Calculated properties

NiIrCuSn in F-43m | DFT (r2SCAN) | bare Drude plasma energy 5.72 eV | position of the lowest plasmon resonance 13.93 eV | plasmonic FOM (−Re ε/Im ε) at 633 nm 0.13 | total solar absorptance of an opaque surface 40 % | visible light transmittance of a 10 nm film 31 % | average interband ε₂ between 800 and 2500 nm 24